Task: estimate the DFT (r2SCAN) result for the C-N pair (C_O–N_O) in alpha-Al2O3 (charge state +3) (remark: such values missed their lab check, which had only other elements).
Answer: initial-state ΔBE(Al 2p) vs. defect-free crystal (single atom at r = 3.8 Å from defect center) 1.19 eV